Computed values

RPBE//rev-vdW-DF2 gives CH2CH* + O* → C2H2* + OH* on Ir(211) an activation energy relative to the separately adsorbed reactants of 2.32 eV.
optB88-vdW//rev-vdW-DF2 gives CHCHO* + O* → CHCO* + OH* on Mo(111) (remark: the same calculation in rev-vdW-DF2 missed its lab check) an activation energy relative to the separately adsorbed reactants of 1.65 eV.
optB88-vdW//rev-vdW-DF2 predicts that the Langmuir–Hinshelwood step Al(CH3)(a) + H(a) → Al(a) + CH4(a) on the (110) face of W (remark: the same calculation in rev-vdW-DF2 missed its lab check) has an activation energy relative to the separately adsorbed reactants of 2.00 eV.
r2SCAN+rVV10//rev-vdW-DF2 predicts that the Ru(0001) surface reaction step RuOF4(s) + AlH2(s) → RuOF3(s) + AlH2F(s), with (s) denoting an adsorbed surface species (remark: the same calculation in rev-vdW-DF2 missed its lab check; a lower minimum lies just before the saddle; further bonds break past the saddle; the top lies below the separated reactants or products) has an activation energy relative to the separately adsorbed reactants of -0.57 eV.
optB88-vdW//rev-vdW-DF2 predicts that the reaction Ti(NH2)I2* + H* → Ti(NH2)I* + HI* on N/Ti-terminated TiN(100) (remark: the same calculation in rev-vdW-DF2 missed its lab check; only an estimate, as no saddle converged; the top lies below the separated reactants or products) has an activation energy relative to the separately adsorbed reactants of 1.83 eV.
optB88-vdW//rev-vdW-DF2 gives the reaction acac* + CH3CH2OH* → Hacac* + CH3CH2O* on Rh(111) (Hacac: acetylacetone (enol), acac: acetylacetonate) (remark: the same calculation in rev-vdW-DF2 missed its lab check; a lower minimum lies just before the saddle) an activation energy relative to the separately adsorbed reactants of 0.13 eV.
r2SCAN+rVV10//rev-vdW-DF2 gives the reaction Ir(EtCp)(cod)* + H* → Ir(cod)* + EtCpH* on Si-terminated IrSi(011) (axes b < a < c) (EtCpH: 1-ethylcyclopentadiene, cod: 1,5-cyclooctadiene) (remark: the same calculation in rev-vdW-DF2 missed its lab check; the path may rise further; the barrier may be far too high, as the path may not begin at the reactant's lowest pose; only an estimate, as no saddle converged) an activation energy relative to the separately adsorbed reactants of 1.98 eV.
optB88-vdW//rev-vdW-DF2 gives CH3CH(CH3)NCH* + O* → CH3CH(CH3)NC* + OH* on Ni(111) (remark: the same calculation in rev-vdW-DF2 missed its lab check) an activation energy relative to the separately adsorbed reactants of 1.34 eV.
optB88-vdW//rev-vdW-DF2 predicts that the reaction Ni(Me-amd)2* + H* → Ni(Me-amd)* + HMe-amd* on Ni-terminated δ-Ni2Si(100) (axes b < a < c) (HMe-amd: N,N'-dimethylacetamidine, Me-amd: N,N'-dimethylacetamidinate) (remark: the same calculation in rev-vdW-DF2 missed its lab check; the saddle is only one stage's, and another may be higher; the barrier may be far too high, as the path may not begin at the reactant's lowest pose; DFT didn't follow the whole path) has an activation energy relative to the separately adsorbed reactants of 0.88 eV.
rev-vdW-DF2 predicts that the reaction NH3* + Cl* → NH2* + HCl* on Si-terminated ZrSi2(021) (axes c < a < b) (remark: this method missed its lab check) has an activation energy relative to the separately adsorbed reactants of 1.26 eV.
r2SCAN+rVV10//rev-vdW-DF2 gives the reaction SiCH3* + H* → CH4* + Si* on Si-terminated Mo3Si(110) (remark: the same calculation in rev-vdW-DF2 missed its lab check) an activation energy relative to the separately adsorbed reactants of 1.94 eV.
optB88-vdW//rev-vdW-DF2 predicts that the reaction H2O* + Cl* → HCl* + OH* on Si/Ti-terminated C54-TiSi2(131) (axes a < b < c) (remark: the same calculation in rev-vdW-DF2 missed its lab check; freeing the products takes more than this barrier; a reactant or product has no intact minimum) has an activation energy relative to the separately adsorbed reactants of 1.31 eV.
r2SCAN+rVV10//rev-vdW-DF2 predicts that the reaction Co(tmeda)Cl* + Al(CH3)2Cl2* → Co(tmeda)(CH3)Cl* + Al(CH3)Cl2* on Al/Co-terminated CoAl(110) (tmeda: tetramethylethylenediamine) (remark: the same calculation in rev-vdW-DF2 missed its lab check; the energy of spin polarization is rev-vdW-DF2's; a bond is so stretched that an adsorbate may be little more than its pieces; a pose with a barely broken bond is lower; may be too high, as its change with spin is borrowed; the barrier may be far too high, as the path may not begin at the reactant's lowest pose; only an estimate, as no saddle converged; the slab's lower magnetic state isn't used) has an activation energy relative to the separately adsorbed reactants of 2.84 eV.
optB88-vdW//rev-vdW-DF2 gives the reaction Ti(N(CH3)2)2Cl2* + Al(N(CH3)2)2* → Al(N(CH3)2)2Cl* + Ti(N(CH3)2)2Cl* on Al-terminated γ-TiAl(110) (remark: the same calculation in rev-vdW-DF2 missed its lab check; close to its periodic image, so may depend on the cell's size; a lower minimum lies just before the saddle) an activation energy relative to the separately adsorbed reactants of 0.47 eV.
optB88-vdW//rev-vdW-DF2 predicts that the reaction of adsorbed Al(C2H5) with adsorbed H to give adsorbed Al and adsorbed C2H6 on the Al/Rh-terminated (110) surface of RhAl (remark: the same calculation in rev-vdW-DF2 missed its lab check) has an activation energy relative to the separately adsorbed reactants of 1.74 eV.
optB88-vdW//rev-vdW-DF2 gives the reaction Pt(CH2CHCH2)2* + H* → Pt(CH2CHCH2)* + CH3CHCH2* on Si-terminated PtSi(011) (axes b < a < c) (remark: the same calculation in rev-vdW-DF2 missed its lab check; the saddle is only one stage's, and another may be higher; DFT didn't follow the whole path) an activation energy relative to the separately adsorbed reactants of 1.90 eV.